Calculated properties

At the r2SCAN+rVV10 level, the reaction GaCl3(g) → GaCl2* + Cl* (dissociative adsorption; GaCl2 goes to the Sb atom and Cl to the In atom) at two bonded surface atoms (bare In and bare Sb) on clean (110) surface of InSb (cell cross-section 1.80 nm² parallel to the surface) shows a Ga-Sb bond length of the newly formed bond in the product of 2.54 Å and a Cl-In bond length of the newly formed bond in the product of 2.39 Å.